DFT results

rhombohedral CdThNAs in R-3m by r2SCAN => lowest optical phonon at the zone centre (negative if imaginary) 61.36 cm⁻¹